Simulation summary

With r2SCAN+rVV10//rev-vdW-DF2, we obtain for the decomposition of chemisorbed or physisorbed Rh(C2H5)(CO)2 to surface-bound Rh(C2H4)(CO)2 and H on Al/Rh-terminated RhAl(110) (remark: the same calculation in rev-vdW-DF2 missed its lab check; the barrier may be too low, as DFT didn't follow the whole path) a forward barrier E_a,fwd, referenced to the adsorbed reactant of 0.33 eV.
With r2SCAN-D4//ωB97X-D3(BJ), we obtain for the gas-phase dissociative electron attachment e⁻ + SiH2(OMe)2 → SiH(OMe)2 + H⁻ (remark: not checked against measurements) a thermodynamic energy threshold E_thr at 0 K of 3.13 eV.
Calculations on the gas-phase reaction GeCl4 + NH3 → GeCl3(NH2) + HCl with PBE0-D3(BJ) (remark: not checked against measurements) yield a reaction enthalpy change, ΔH_rxn (298 K) of 38.6 kJ/mol and a reaction entropy at 298 K and 1 bar of 20 J/(mol K).
With ωB97M-V//ωB97X-D3(BJ), we obtain for the gas-phase reaction MoOF4 + SiH3OSiOSiH3 → MoO(SiF(OSiH3)2)F3 (second reactant: a molecular model of a twofold Si, which is a silylene; surface modeled: silica) (remark: not checked against measurements) an enthalpy change from reactants to products at 298 K of -202.4 kJ/mol, a Gibbs free energy of the products relative to the reactants at 100 °C and 1 bar of -140.3 kJ/mol, a Gibbs free energy of the products relative to the reactants at 200 °C and 1 bar of -122.9 kJ/mol, a Gibbs free energy of the products relative to the reactants at 300 °C and 1 bar of -105.6 kJ/mol and a Gibbs free energy of the products relative to the reactants at 400 °C and 1 bar of -88.3 kJ/mol.
Calculations on a B atom (bonded to 3 Cl, and to O of the surface) of intact adsorbed BCl3 on amorphous SiO2 after drying, with 1.4 free OH/nm² and exposed, strained Si centers (coverage 0.69 per nm²) with HSE06 ΔSCF on r2SCAN+rVV10 geometries (remark: its lab check passed, but had no case like this; one small patch, and a learned potential made the glass; the surface is metastable, as it has a lower form; at best metastable, as a reacted form is lower) yield a B 1s BE (vs. E_vac of the adsorbate-free surface, one-point calibration to experiment) of 198.85 eV.
Calculations on a Fe interstitial defect (Fe_i) in tetragonal ZrO2 with r2SCAN with HSE06 band edges (remark: a lower state may be missing; a further charge may be stable) yield a most positive stable charge of 6 e and a lower limit of the stable charge states of 0.00 e.
Calculations on the reaction Me-amd* + O* → CH3NC(CH3)NCH2* + OH* on Rh(111) (Me-amd: N,N'-dimethylacetamidinate) with harmonic transition-state theory on rev-vdW-DF2 (remark: this method missed its lab check on barriers) yield a log10 of the forward rate constant in site⁻¹ s⁻¹ at 200 °C and unit coverages of 2.0, a log10 of the forward rate constant in site⁻¹ s⁻¹ at 300 °C and unit coverages of 3.9, a log10 of the forward rate constant in site⁻¹ s⁻¹ at 400 °C and unit coverages of 5.2 and a log10 of the reverse rate constant in s⁻¹ at 300 °C, per site at unit coverages of 2.6.
With r2SCAN + T-matrix and Boltzmann transport, we obtain for Te incorporated on the As sublattice (TeAs) in InAs (charge +1, no free-carrier scattering) (remark: this method missed its lab check on dopants that give free carriers; the defect's scattering is probably a little low; the host's gap nearly or wholly closes in this functional) a n_defect for a 10% reduction in κ_L at 300 K of 2.1e+19 cm^-3 and a n_defect for a 50% reduction in κ_L at 300 K of 4.4e+20 cm^-3.
With r2SCAN meta-GGA, we obtain for Ta5B6 [Cmmm, no. 65] (r2SCAN structure, axes a < c < b) a ρλ along the a axis at constant λ of 11.9 ×10⁻¹⁶ Ω m², a product of bulk resistivity and electron mean free path for current along b, with constant mean free path of 13.0 ×10⁻¹⁶ Ω m², a ρ₀λ product along c (constant mean free path approximation) of 13.8 ×10⁻¹⁶ Ω m² and a resistivity-mean free path product ρλ in the constant-λ approximation (from the orientationally averaged conductivity) of 12.9 ×10⁻¹⁶ Ω m².
With CCSD(T)//PBE0-D3(BJ), we obtain for the gas-phase reaction GaCl3(CO) → GaCl3 + CO a DH_298 (bond dissociation enthalpy) of 27.9 kJ/mol.
With RPBE//r2SCAN+rVV10, we obtain for the etch step CHF3(g) → CF2 (near the surface, with no covalent bond to it) + F (on 1 Al) + H (on 1 O) (CHF3 breaking its C-F bond) on clean α-Al2O3(0001) surface (1.37 nm² cell) (remark: not checked against measurements) an energy of adsorption before the reaction step (negative if bound) of -0.18 eV and a ΔE from the separated reactants to the product of 0.26 eV.
With r2SCAN+rVV10, we obtain for the reaction RuCp2 → Ru(C5H5)* + C5H5* (RuCp2 = bis(cyclopentadienyl)ruthenium) on bare (110) face of NiAl (0.92 nm² cell) (remark: not checked against measurements; other bonds change too) a reaction energy with the products still adsorbed and the surface annealed, referenced to the separated reactants of -0.86 eV.
With B2GP-PLYP-D3(BJ)//ωB97X-D3(BJ), we obtain for the dissociation of an isolated NbO2Br molecule into NbOBr and O⁻ upon capture of a free electron (remark: not checked against measurements) a thermodynamic energy threshold E_thr at 0 K of 5.54 eV.
With DFT-LDA, we obtain for polar orthorhombic (Pca21) ZrO2 with Al on 12.5% of the cation sites, Ge on 6.25% of the cation sites and compensating vacancies on 3.12% of the O sites (stress-free, one quasi-random Zr26Al4Ge2O62 cell) (remark: not checked against measurements; the polar phase is strongly distorted; uncertain, as one strain is very soft) a Hill average of the bulk modulus, K_H of 167 GPa and a shear modulus (Voigt–Reuss–Hill average) of 62 GPa.
With r2SCAN+rVV10, we obtain for GaN in the sodium chloride structure with Zn occupying 2.08% of the cation positions and O occupying 2.08% of the anion positions (stress-free, one quasi-random Ga47ZnN47O cell) a volume per cation of 18.68 Å3.
With r2SCAN+rVV10 with PBEsol's Born charges and ε∞, we obtain for anatase-type TiO2 with Ti-site co-doping by 1 Ga and 1 Sb per 8 formula units (lowest arrangement found, stress-free, space group P-42m, the ideal anatase cell's axes a ≤ b, single domain at 0 K and fixed strain) (remark: this method missed its lab check) an isotropic average of the static dielectric tensor of 33.6, a static dielectric tensor component ε_aa of 40.8, a static permittivity ε_b of 40.8 and a static dielectric constant along c of 19.1.
With B2GP-PLYP-D3(BJ)//ωB97X-D3(BJ), we obtain for gaseous SbCl3(PH3) (name: trichloro(phosphine)antimony) (remark: not checked against measurements) a vertical IP of 9.74 eV, an electron affinity at the fixed neutral geometry of 0.29 eV, an adiabatic electron affinity (anion is a weakly bound complex of fragments) of 1.77 eV and a VDE (anion optimizes to a loose complex of fragments) of 3.63 eV.
Calculations on the reaction SiH3CH3* → CH3* + SiH3* on Ru/Si-terminated CsCl-type RuSi(110) with RPBE//rev-vdW-DF2 (remark: it probably has a faster way to split) yield a forward barrier E_a,fwd, referenced to the adsorbed reactant of 1.49 eV and an E_TS − E(gas-phase reactant) of 0.60 eV.
With r2SCAN+rVV10//rev-vdW-DF2, we obtain for the reaction BC* → B* + C* on Mo(110) (remark: not checked against measurements) a surface reaction energy ΔE, each adsorbate in its own cell of 0.38 eV.
Calculations on the etch step (*C)SiH3 + H(g) → *C• + SiH4(g) (H• breaking the last Si-C back bond, from the Si side; once the site has reacted with 2 H2) on 4H-SiC(0001) surface with each topmost Si atom terminated by one H atom (0.98 nm² cell) with rev-vdW-DF2//r2SCAN+rVV10 (remark: r2SCAN+rVV10 missed its lab check on barriers; a lower path may exist; may include the relief of strain in an etched pit; on the hexagonally stacked one of this polytype's two terraces; other bonds change too; semilocal DFT tends to lower or remove radicals' barriers) yield an activation energy E_a of the reverse reaction from an intermediate of 2.27 eV.
With ωB97M-V//ωB97X-D3(BJ), we obtain for gaseous MnBr⁻ (anion of: manganese monobromide) a spin degeneracy of the electronic ground state of 6.
Calculations on Pt on Si's site in GeSi3 [P-4m2] (an ordered alloy, on the 1c site with 4 Si neighbours at a mean 2.36 Å) with r2SCAN with HSE06 band edges (remark: unreliable, as a larger cell changes the relaxation energy greatly; this method missed its lab check on levels) yield a structural relaxation energy after a defect of charge +1 captures an electron of 0.19 eV and a mean energy of the phonons coupled to electron capture by a center of charge +1 of 30 meV.
With DD-PBE0 on r2SCAN geometries, we obtain for an extra Ir atom in amorphous HfSiO4 (charge +3, Fermi level at mid-gap, mean over cells' lowest sites) (remark: not checked against measurements; a learned potential made the glass) a solution energy relative to a free Ir atom of -2.05 eV.
Calculations on [Ag(H2O)5]⁺(aq) + C3H4N2(aq) ⇌ [Ag(C3H4N2)(H2O)3]⁺(aq) + 2 H2O (ligand, in any protonation state: pyrazole) with r2SCAN-D4/SMD//B3LYP-D4 with no outer waters (remark: the same calculation in ωB97M-V/SMD missed its lab check; the method's mean absolute error on like measurements is 8.8 log units; a structure keeps a stray imaginary mode) yield a log stability constant (log₁₀ K) at 25 °C of 3.6.